DFT results

formula, symmetry, case, theory, remark, result
francium chromium selenide (Fr2CrSe2), "Ibam, #72", "copper-on-chromium substitution, 1 in 6", GGA-PBEsol, -, D(E) averaged from about 0.4 eV below to about 0.4 eV above E_F 0.440 states/eV per atom; spin polarization ratio near the Fermi energy 99.62 %; total spin moment per cell 19 μB; maximum atom-resolved spin moment 3.423 μB
IrPd3Al4 intermetallic, "R3, #146", "silicon-on-aluminum substitution (next to 6 Al, 2 Ir and 5 Pd), 1 in 16", GGA-PBEsol, -, D(E) averaged from about 0.4 eV below to about 0.4 eV above E_F 0.361 states/eV per atom
CuTi2Bi3 intermetallic, "P-4m2, #115", -, r2SCAN meta-GGA, -, D(E) averaged from about 0.4 eV below to about 0.4 eV above E_F 0.729 states/eV per atom
Ba2Au3AgGa4, P-4m2, "neutral Ga-on-Au antisite (5-fold site), 30-atom cell", r2SCAN meta-GGA, -, D(E) averaged from about 0.4 eV below to about 0.4 eV above E_F 0.490 states/eV per atom
Hf5Ge3N, P63/mcm, "neutral Ge vacancy, 36-atom cell", HSE06 hybrid DFT, -, D(E) averaged from about 0.4 eV below to about 0.4 eV above E_F 0.356 states/eV per atom
ScMo2Al4 intermetallic, "I4/mmm, #139", -, MS0, -, D(E) averaged from about 0.4 eV below to about 0.4 eV above E_F 0.452 states/eV per atom
Au2AgZn intermetallic, "P4/mmm, #123", -, GGA-PBEsol, -, D(E) averaged from about 0.4 eV below to about 0.4 eV above E_F 0.259 states/eV per atom
LaAu10Ag2 intermetallic, "P-1, #2", "neutral lanthanum self-interstitial, 26-atom cell", HSE06 hybrid DFT, -, D(E) averaged from about 0.4 eV below to about 0.4 eV above E_F 0.288 states/eV per atom
YAsTe, P4/nmm, "neutral Y vacancy, 48-atom cell", r²SCAN+SOC, "doubtful: the cells may differ in a second way, such as a distortion that only some of them made, so their differences needn't come from the stated change", D(E) averaged from about 0.4 eV below to about 0.4 eV above E_F 0.336 states/eV per atom
SmRh2 intermetallic, "Fd-3m, #227", -, DFT-LDA, -, D(E) averaged from about 0.4 eV below to about 0.4 eV above E_F 3.121 states/eV per atom; spin polarization ratio near the Fermi energy 78.50 %; maximum atom-resolved spin moment 5.924 μB
magnesium rhodium boride (MgRh3B), "C2, #5", "copper-on-magnesium substitution, 1 in 6", HSEsol, -, D(E) averaged from about 0.4 eV below to about 0.4 eV above E_F 0.496 states/eV per atom
molybdenum phosphide (Mo3P), "C2, #5", "sulfur-on-phosphorus substitution, 1 in 8", GGA-PBEsol, -, D(E) averaged from about 0.4 eV below to about 0.4 eV above E_F 0.692 states/eV per atom
Au8Cu intermetallic, "I4/mmm, #139", "neutral interstitial oxygen, 27-atom cell", WC, -, D(E) averaged from about 0.4 eV below to about 0.4 eV above E_F 0.275 states/eV per atom
CaRhCu4 intermetallic, "F-43m, #216", "neutral copper monovacancy, 24-atom cell", GGA-PBEsol, -, D(E) averaged from about 0.4 eV below to about 0.4 eV above E_F 0.425 states/eV per atom
AlGa2N2As, "P3m1, #156", "sulfur-on-arsenic substitution (next to 1 Al and 3 Ga), 12.5% S", GGA-PBEsol, -, D(E) averaged from about 0.4 eV below to about 0.4 eV above E_F 0.138 states/eV per atom
Ga9Ag3Au11InLa6, "C222, #21", -, GGA-PBEsol, -, D(E) averaged from about 0.4 eV below to about 0.4 eV above E_F 0.559 states/eV per atom